Simulation summary

An In atom (with a share of the trapped electrons; neighbours O at 2.07, 2.15, 2.25 and 2.50 Å; nearest metal In at 2.86 Å; 2.55 Å from the defect) at interstitial H (charge -1; as a hydroxyl; nearest metals Zn at 2.5 Å, Zn at 2.5 Å, In at 2.6 Å, Ga at 2.7 Å and Ga at 2.9 Å) in low-density amorphous InGaZnO4 (5.53 g/cm³) was studied in r²SCAN (remark: a learned potential made the glass; metals trap two of the electrons, and in HSE06 such forms are almost never as stable as charge +1), where its number of s electrons gained within the atom's sphere on introducing the defect equals 0.11.